## alpha-Al<sub>2</sub>O<sub>3</sub> (R-3c), lanthanum-germanium pair (La<sub>Al</sub>–Ge<sub>Al</sub>), in its lowest form at each charge
r²SCAN results
remark: not checked against measurements
Ω<sub>rel</sub> for q = +1 with E<sub>F</sub> at the valence-band maximum: 19.6 Å^3
relaxation volume in charge state +1 with the Fermi level at the conduction band minimum: 27.6 Å^3
sensitivity of the defect formation energy to biaxial tensile strain in the (001) plane, charge state +1, electron chemical potential at the VBM: -565 meV/%
slope of defect formation energy vs. tensile strain, uniaxial stress along [100], charge +1, Fermi level at the valence band edge: -199 meV/%

## 4H-SiC (P63mc), F on C's site next to Si on C's site, in its lowest form at each charge
r²SCAN results
remark: not checked against measurements
Ω<sub>rel</sub> for q = +3 with E<sub>F</sub> at the valence-band maximum: 21.1 Å^3
relaxation volume in charge state +3 with the Fermi level at the conduction band minimum: 22.2 Å^3
sensitivity of the defect formation energy to biaxial tensile strain in the (001) plane, charge state +3, electron chemical potential at the VBM: -611 meV/%
minimum ∂E<sub>form</sub>/∂ε over orientations, uniaxial tension along [100] with lateral relaxation, charge state +3, Fermi level at E<sub>v</sub>: -296 meV/%
max. dE_f/dε over orientations (uniaxial stress ∥ [100], tensile ε > 0, q = +3, E<sub>F</sub> = E<sub>VBM</sub>): -177 meV/%

## zircon-type HfSiO<sub>4</sub>, silicon-aluminum pair (Si<sub>Hf</sub>–Al<sub>Si</sub>), in its lowest form at each charge
DD-r2SCAN results
remark: the pair may not be bound; not checked against measurements
Ω<sub>rel</sub> for q = -3 with E<sub>F</sub> at the valence-band maximum: 16.8 Å^3
relaxation volume in charge state -3 with the Fermi level at the conduction band minimum: 5.1 Å^3
sensitivity of the defect formation energy to biaxial tensile strain in the (001) plane, charge state -3, electron chemical potential at the VBM: -253 meV/%
minimum ∂E<sub>form</sub>/∂ε over orientations, uniaxial tension along [100] with lateral relaxation, charge state -3, Fermi level at E<sub>v</sub>: -126 meV/%
max. dE_f/dε over orientations (uniaxial stress ∥ [100], tensile ε > 0, q = -3, E<sub>F</sub> = E<sub>VBM</sub>): -114 meV/%

## cubic Sc<sub>2</sub>O<sub>3</sub>, zirconium-zirconium pair (Zr<sub>Sc</sub>–Zr<sub>Sc</sub>), in its lowest form at each charge
HSE06 results
remark: not checked against measurements
Ω<sub>rel</sub> for q = -1 with E<sub>F</sub> at the valence-band maximum: 8.4 Å^3
relaxation volume in charge state -1 with the Fermi level at the conduction band minimum: 7.1 Å^3

## β-Ga2O3 (C2/m), Hf on Ga's site next to interstitial H, in its lowest form at each charge
HSE06 results
remark: the pair may not be bound; not checked against measurements
Ω<sub>rel</sub> for q = +2 with E<sub>F</sub> at the valence-band maximum: 11.1 Å^3
relaxation volume in charge state +2 with the Fermi level at the conduction band minimum: 26.0 Å^3
sensitivity of the defect formation energy to biaxial tensile strain in the (001) plane, charge state +2, electron chemical potential at the VBM: -173 meV/%
slope of defect formation energy vs. tensile strain, uniaxial stress along [100], charge +2, Fermi level at the valence band edge: -34 meV/%

## ordered Hf<sub>0.5</sub>Zr<sub>0.5</sub>O<sub>2</sub> (Pc), tungsten-aluminum pair (W<sub>Hf</sub>–Al<sub>Hf</sub>), an ordered alloy, in its lowest form at each charge
HSE06 results
remark: not checked against measurements
V<sub>rel</sub> (q = 0): -7.1 Å^3

## monoclinic HfO<sub>2</sub>, tungsten-sulfur pair (W<sub>Hf</sub>–S<sub>O</sub>), in its lowest form at each charge
r²SCAN results
remark: not checked against measurements
Ω<sub>rel</sub> for q = +2 with E<sub>F</sub> at the valence-band maximum: -1.8 Å^3
relaxation volume in charge state +2 with the Fermi level at the conduction band minimum: -0.1 Å^3
sensitivity of the defect formation energy to biaxial tensile strain in the (001) plane, charge state +2, electron chemical potential at the VBM: -144 meV/%
slope of defect formation energy vs. tensile strain, uniaxial stress along [100], charge +2, Fermi level at the valence band edge: 78 meV/%

## Mo3Al (Pm-3n), B migration by the interstitial mechanism, at the highest saddle for diffusion in three dimensions, B next to 3 Mo and 2 Al
r²SCAN results
remark: rough, from a coarse k-mesh
Ω<sub>rel</sub>: 10.3 Å^3

## GaAs, lithium-beryllium pair (Li<sub>i</sub>–Be<sub>Ga</sub>), in its lowest form at each charge
DD-r2SCAN results
V<sub>rel</sub> (q = 0): -5.3 Å^3
dE_f/dε for biaxial strain in the (001) plane, tension positive, q = 0: 28 meV/%
rate of change of the formation energy with uniaxial-stress tensile strain along [110], q = 0, lowest value over orientations: 11 meV/%
dE_f/dε for uniaxial stress ∥ [110] (ε > 0 in tension, q = 0, max. over orientations): 17 meV/%

## MgO, titanium-boron pair (Ti<sub>Mg</sub>–B<sub>Mg</sub>), in its lowest form at each charge
DD-r2SCAN results
remark: not checked against measurements
Ω<sub>rel</sub> for q = +3 with E<sub>F</sub> at the valence-band maximum: 6.1 Å^3
relaxation volume in charge state +3 with the Fermi level at the conduction band minimum: 37.2 Å^3
min. slope of formation energy vs. (001) biaxial tensile strain across orientational variants of the defect, q = +3, E<sub>F</sub> = VBM: -108 meV/%
max. slope of formation energy vs. (001) biaxial tensile strain across orientational variants of the defect, q = +3, E<sub>F</sub> = VBM: -74 meV/%
minimum ∂E<sub>form</sub>/∂ε over orientations, uniaxial tension along [110] with lateral relaxation, charge state +3, Fermi level at E<sub>v</sub>: -73 meV/%
max. dE_f/dε over orientations (uniaxial stress ∥ [110], tensile ε > 0, q = +3, E<sub>F</sub> = E<sub>VBM</sub>): -3 meV/%

## wurtzite GaN (P63mc), Cd on Ga's site next to interstitial Li, in its lowest form at each charge
DD-r2SCAN results
remark: not checked against measurements
Ω<sub>rel</sub> for q = +1 with E<sub>F</sub> at the valence-band maximum: 12.8 Å^3
relaxation volume in charge state +1 with the Fermi level at the conduction band minimum: 18.9 Å^3
sensitivity of the defect formation energy to biaxial tensile strain in the (001) plane, charge state +1, electron chemical potential at the VBM: -246 meV/%
minimum ∂E<sub>form</sub>/∂ε over orientations, uniaxial tension along [100] with lateral relaxation, charge state +1, Fermi level at E<sub>v</sub>: -101 meV/%
max. dE_f/dε over orientations (uniaxial stress ∥ [100], tensile ε > 0, q = +1, E<sub>F</sub> = E<sub>VBM</sub>): -74 meV/%

## Ge, silver at a substitutional site, in its lowest form at each charge
DD-r2SCAN results
remark: the spin is unsure
Ω<sub>rel</sub> for q = +1 with E<sub>F</sub> at the valence-band maximum: 5.4 Å^3
relaxation volume in charge state +1 with the Fermi level at the conduction band minimum: 13.1 Å^3
min. slope of formation energy vs. (001) biaxial tensile strain across orientational variants of the defect, q = +1, E<sub>F</sub> = VBM: -100 meV/%
max. slope of formation energy vs. (001) biaxial tensile strain across orientational variants of the defect, q = +1, E<sub>F</sub> = VBM: 103 meV/%
minimum ∂E<sub>form</sub>/∂ε over orientations, uniaxial tension along [110] with lateral relaxation, charge state +1, Fermi level at E<sub>v</sub>: -49 meV/%
max. dE_f/dε over orientations (uniaxial stress ∥ [110], tensile ε > 0, q = +1, E<sub>F</sub> = E<sub>VBM</sub>): 51 meV/%

## Si, selenium-aluminum pair (Se<sub>Si</sub>–Al<sub>Si</sub>), in its lowest form at each charge
r²SCAN results
Ω<sub>rel</sub> for q = +1 with E<sub>F</sub> at the valence-band maximum: 9.5 Å^3
relaxation volume in charge state +1 with the Fermi level at the conduction band minimum: 6.7 Å^3
sensitivity of the defect formation energy to biaxial tensile strain in the (001) plane, charge state +1, electron chemical potential at the VBM: -73 meV/%
minimum ∂E<sub>form</sub>/∂ε over orientations, uniaxial tension along [110] with lateral relaxation, charge state +1, Fermi level at E<sub>v</sub>: -39 meV/%
max. dE_f/dε over orientations (uniaxial stress ∥ [110], tensile ε > 0, q = +1, E<sub>F</sub> = E<sub>VBM</sub>): -29 meV/%

## alpha-quartz SiO<sub>2</sub>, carbon-carbon pair (C<sub>Si</sub>–C<sub>O</sub>), in its lowest form at each charge
DD-r2SCAN results
remark: not checked against measurements
Ω<sub>rel</sub> for q = +1 with E<sub>F</sub> at the valence-band maximum: -22.5 Å^3
relaxation volume in charge state +1 with the Fermi level at the conduction band minimum: -1.8 Å^3

## cuprite (Cu<sub>2</sub>O), vacancy-chlorine pair (V<sub>Cu</sub>–Cl<sub>O</sub>), in its lowest form at each charge
HSE06 results
remark: not checked against measurements
Ω<sub>rel</sub> for q = -1 with E<sub>F</sub> at the valence-band maximum: -4.8 Å^3
relaxation volume in charge state -1 with the Fermi level at the conduction band minimum: -8.6 Å^3